{"compound": "InGaZnO4 in a low-density amorphous state at 5.24 g/cm³", "system": "In atom (bonded to 6 O; 2.88 Å from the defect) at interstitial H (charge -1; as a hydroxyl; nearest metals Ga at 2.4 Å, Zn at 2.8 Å, In at 2.9 Å, Ga at 3.0 Å and Ga at 3.2 Å)", "method": "LAK on r2SCAN geometries", "remark": "such values missed their lab check, which had only other elements; a learned potential made the glass; it may ionize in a larger cell; metals trap two of the electrons, and in HSE06 such forms are almost never as stable as charge +1; includes a lasting rearrangement of the glass", "quadrupole coupling C_Q of ¹¹⁵In [MHz]": 244}
{"compound": "amorphous indium-gallium oxide (1:1 In:Ga)", "system": "In atom (bonded to 6 O; 2.71 Å from the defect) at interstitial H (charge -1; as a hydroxyl; nearest metals Ga at 2.3 Å, In at 2.5 Å, In at 2.7 Å, In at 2.7 Å and In at 2.9 Å)", "method": "LAK on r2SCAN geometries", "remark": "such values missed their lab check, which had only other elements; a learned potential made the glass; metals trap two of the electrons, and in HSE06 such forms are almost never as stable as charge +1", "quadrupole coupling C_Q of ¹¹⁵In [MHz]": -233}